First-principles data

- structural model 2 of SiO<sub>2</sub> on (110)-oriented Si, O atom (bonded to 1 Si at 1.53 Å; 0.0 Å from the defect's centre; 3.6 Å into the amorphous SiO2 from the interface) at an O dangling bond (backed by one Si) (charge -1; 3.6 Å into the amorphous SiO2 from the interface) in a stack: HSE06 ΔSCF (remark: atoms' shifts narrowly missed their lab check; one small model of the interface) core-level O 1s binding-energy shift (relative to the mean line inside the amorphous SiO2 without the defect) -4.97 eV
- amorphous InGaZnO<sub>4</sub> with a low mass density of 4.75 g cm⁻³, O atom (neighbours Zn at 1.84 Å (which has 3 O), Zn at 1.90 Å (4 O), In at 2.07 Å (6 O)), defect-free, quenched sample 3: r2SCAN ΔSCF (remark: not checked against measurements; a learned potential made the glass) core-level O 1s binding-energy shift (relative to its element's mean in the defect-free film) -0.27 eV